barite-type EuSO4: theory against experiment

Density. Calculations give 5.36 g/cm³ with r²SCAN. Experiment gives 5.38 g/cm³ (BaSO4 type, X-ray diffraction).